formula & symmetry & case & functional & remark & result \\
\hline
alpha-quartz SiO$_2$ & - & defect pair of a P substitutional on Si and H at an interstitial site, total magnetic moment 1 μB for q = -1 and 0 μB for q = -2, metastable configuration at q = -2 & DD-r²SCAN & one charge is never the lowest (negative U); a lower electronic state was found; the pair isn't bound at some charges; one vibration describes it poorly; such values missed their lab check & Huang Rhys factor (charge -1, from the geometry of charge -2) 67; effective phonon energy (charge -1, along the -1/-2 configuration coordinate) 39 meV; Huang Rhys factor (charge -2, from the geometry of charge -1) 100; effective phonon energy (charge -2, along the -1/-2 configuration coordinate) 21 meV; emission width at 0 K (hole capture at charge -2) 0.61 eV \\
alpha-Al$_2$O$_3$ & R$\bar{3}$c, #167 & Pt substitutional on Al, net magnetization 1 μB (q = -4), 0 μB (q = -5) & HSE06 hybrid DFT & it has rearranged away from the named sites; one charge is never the lowest (negative U); the same atoms are lower as another defect; an unsure charge correction; one vibration describes it poorly; such values missed their lab check & Huang Rhys factor (charge -4, from the geometry of charge -5) 39; effective phonon energy (charge -4, along the -4/-5 configuration coordinate) 42 meV; Huang Rhys factor (charge -5, from the geometry of charge -4) 42; effective phonon energy (charge -5, along the -4/-5 configuration coordinate) 49 meV; emission width at 0 K (hole capture at charge -5) 0.51 eV \\
4H-SiC & - & defect pair of Si on the C site and F at an interstitial site, C(h) site, total magnetization 0 μ_B (q = +1) and 1 μ_B (q = 0), metastable structure at q = +1 & HSE06 hybrid DFT & one charge is never the lowest (negative U); one vibration describes it poorly; such values missed their lab check & Huang Rhys factor (charge +1, from the geometry of charge 0) 52; effective phonon energy (charge +1, along the +1/0 configuration coordinate) 28 meV; effective phonon energy (charge 0, along the +1/0 configuration coordinate) 42 meV \\
HfO2 & Pca21 & Mg on Hf's site, net spin 0 μB at charge 0 and 1 μB at charge -1 & r2SCAN meta-GGA & one charge is never the lowest (negative U); one vibration describes it poorly; from an extrapolated curve; such values missed their lab check & Huang Rhys factor (charge 0, from the geometry of charge -1) 28 \\